DFT results

KIO3 (potassium iodate) (space group P6_3, hexagonal) was studied in HISS, where its calculated band gap equals 6.58 eV. In the lab, KIO3 (P1) shows an optical gap of 4.02 eV (single crystal, 298 K, optical absorption edge).
Within r2SCAN-L, wurtzite-kesterite Ag2ZnSiS4 is found to have a calculated band gap of 2.02 eV. When it is measured, the band gap is 3.28 eV (monoclinic, direct).
Ta5Nb3Pt4 (space group I4mm, tetragonal) was studied in hybrid DFT (HSE06), where its calculated band gap equals 0.00 eV.
Within optB88-vdW, Ni7Ag (space group Fm-3m) is found to have a calculated band gap of 0.00 eV.